{"formula": "gaseous TeH(NMe2)⁺", "case": "doublet, cation of: (dimethylamido)hydridotellurium", "xc": "ωB97X-D3(BJ)", "vibrational zero-point energy [eV]": 2.431}
{"formula": "gaseous MoEt⁻", "case": "quintet, anion of: ethylmolybdenum", "xc": "ωB97X-D3(BJ)", "vibrational zero-point energy [eV]": 1.703, "smallest harmonic wavenumber [cm-1]": 166, "highest normal-mode frequency (harmonic) [cm-1]": 3088}
{"formula": "gaseous ReO2", "case": "name: rhenium dioxide", "xc": "ωB97X-D3(BJ)", "vibrational zero-point energy [eV]": 0.144}
{"formula": "gaseous ZnEt2(OMe2)", "case": "name: (dimethyl ether)diethylzinc", "xc": "ωB97X-D3(BJ)", "vibrational zero-point energy [eV]": 5.753}